First-principles data

Crystal & System & Functional & Remark & Result \\
\hline
gaseous NF2Br & name: bromodifluoroamine & G0W0@ωB97X-D3(BJ)//ωB97X-D3(BJ) & not checked against measurements & binding energy of occupied level 9 (counted from the highest, with levels of like energy grouped) 20.2 eV; binding energy of occupied level 10 (counted from the highest, with levels of like energy grouped) 24.6 eV; binding energy of occupied level 11 (counted from the highest, with levels of like energy grouped) 27.8 eV; binding energy of occupied level 12 (counted from the highest, with levels of like energy grouped) 38.4 eV; binding energy of occupied level 13 (counted from the highest, with levels of like energy grouped) 40.8 eV \\
gaseous BMeF2 & name: difluoro(methyl)borane & G0W0@ωB97X-D3(BJ)//ωB97X-D3(BJ) & not checked against measurements & binding energy of occupied level 9 (counted from the highest, with levels of like energy grouped) 23.7 eV; binding energy of occupied level 10 (counted from the highest, with levels of like energy grouped) 37.8 eV; binding energy of occupied level 11 (counted from the highest, with levels of like energy grouped) 38.7 eV \\
gaseous SiH2(C2H4) & name: (ethylene)dihydridosilicon & G0W0@ωB97X-D3(BJ)//ωB97X-D3(BJ) & not checked against measurements & binding energy of occupied level 9 (counted from the highest, with levels of like energy grouped) 24.4 eV \\